First-principles data

formula, space group, case, theory, remark, result
HfSHBr, No. 160, -, MS1, -, hole conductivity effective mass (directional harmonic mean) 0.932 m_e
PdNb6Ta5, No. 71, -, MACE-MPA-0 (machine-learned potential), -, lowest zone-centre optic mode frequency (negative when imaginary) 87.37 cm-1
Al2Ti, No. 59, "(010) surface, 7.5-Å-thick slab", DFT (LDA), -, DOS near EF (about ±0.2 eV) 0.803 states/eV per atom
ZnCs2Si, No. 63, "point defect Cu_i^×, 32-atom supercell, referenced to the pure elements", DFT-PBEsol, -, formation enthalpy 1.42 eV
GaNiTa, No. 216, "point defect Ta_Ga^×, 24-atom supercell", DFT-PBEsol, "doubtful: the moment doesn't fit the electron count, so bands are partly filled on this k-mesh", net spin magnetisation per cell 1.656 Bohr magnetons; maximum spin magnetic moment on a single atom 0.421 Bohr magnetons
Al5Ni2TaTi2, No. 127, "point defect v_Al^× (next to 4 Al, 4 Ni and 4 Ti), 40-atom supercell, referenced to the pure elements", DFT-HSE06, doubtful: it includes the strain energy of another functional's geometry, formation enthalpy 1.42 eV
AlGaS3, No. 36, "isolated sheet, 1 monolayer", DFT-r2SCAN, -, ionization energy 7.06 eV
In3AuZr4, No. 123, -, r2SCAN+D3(BJ), -, DOS near EF (about ±0.2 eV) 0.631 states/eV per atom